| Formula | Space group | System | Theory | Result |
|---|---|---|---|---|
| HfMgN2 | P3m1, trigonal | - | r²SCAN | volumetric mass density 7.71 g/cm3; cohesive energy 5.98 eV/atom |
| tetrarooseveltite (bismuth arsenate) | - | - | r2SCAN+rVV10 | mean refractive index change per unit pressure -1.70 10⁻³ per GPa; highest photoelastic stress coefficient 27.6 per TPa; highest AO figure of merit for longitudinal acoustic waves 3.39 10⁻¹⁵ s³/kg; largest Brillouin scattering figure of merit n⁷p²/ρv 45.2 10⁻⁹ m² s/kg |
| RuMoGe | F-43m, cubic | (110) surface | r2SCAN+rVV10 | workfunction 4.50 eV |
| Bi3LaNa6 | R-3m, rhombohedral | (0001) surface | r²SCAN | surface energy σ 0.33 J/m^2 |
| AtI | Cmc21 | - | r2SCAN+D4 | volumetric mass density 5.61 g/cm3; energy above the convex hull of competing phases 107 meV per atom |
| Zn3As2Se6 | I-43m | temperature: 900, bands: hse06, carriers: electrons, doping: 19 | r2SCAN's bands fitted to HSE06's (with spin-orbit coupling) | HSE06+SOC band gap of the bands used 2.57 eV |
| MgV2S4 | Pnnm | - | r²SCAN | net spin moment 0.00 μ_B/atom |
| Cu2Sr3O6 | Cmmm, orthorhombic | - | an independent-particle absorption spectrum (r2SCAN, shifted to HSE06's gap) | calculated absorption onset relative to the band gap 0.37 eV; birefringence at a wavelength of 589 nm 1.286; refractive index at a wavelength of 589 nm 2.78 |